Calculated properties

[r2SCAN] Sn_Si at the (211) twin boundary in C11b WSi2, on the most open Si site of the GB, 1 solute/0.85 nm² (remark: not checked against measurements): solute binding energy relative to a substitutional site in bulk WSi2, negative if bound = -1.15 eV